Calculated properties

compound, system, theory, remark, "core-level Ru 3d5/2 binding energy (from the Fermi level, calibrated to one measured line) [eV]", core-level Ru 3d5/2 binding-energy shift (relative to the substrate's own line) [eV]
"Ru(0001), with a full layer of H in fcc hollows", "surface Ru atom (bonded to 3 H and 9 Ru, and to Si of the adsorbate; 0.1 Å above the adsorbate-free surface's top heavy atom) beside intact adsorbed SiH3(NMe2), coverage 0.99 per nm²", PBEsol ΔSCF on r2SCAN+rVV10 geometries, "its lab check passed, but had no case like this", 279.78, -0.21